First-principles data

r²SCAN+U run on BaTmFe4O7 (P21) finished: average Bader volume per Ba atom = 24.0 Å3, average Bader volume per Tm atom = 12.3 Å3, average Bader volume per Fe atom = 10.8 Å3, average Bader volume per O atom = 14.1 Å3
DFT (r2SCAN) run on Sc3CO2 (Immm) finished: average Bader volume per Sc atom = 9.2 Å3, average Bader volume per C atom = 16.1 Å3, average Bader volume per O atom = 12.8 Å3
DFT (r2SCAN) run on Rb2IrBr2F4 (I4/mmm) finished: average Bader volume per Rb atom = 28.1 Å3, average Bader volume per Ir atom = 13.2 Å3, average Bader volume per Br atom = 34.5 Å3, average Bader volume per F atom = 16.4 Å3
DFT (r2SCAN) run on Ba2Sr6Pt (Fm-3m) finished: average Bader volume per Ba atom = 53.6 Å3, average Bader volume per Sr atom = 50.8 Å3, average Bader volume per Pt atom = 60.9 Å3